First-principles data

BaMgAg (Pnma), Pb atom occupying a Mg lattice site, on 1 of 8 sublattice sites by r2SCAN meta-GGA -> electronic DOS in a window of about ±0.4 eV centered on the Fermi energy 0.595 states/eV per atom